DFT results

Calculations on α-quartz SiO2 in P3221 with PBEsol yield an energy difference ΔE with respect to the P41212 phase of 1.51 meV atom⁻¹.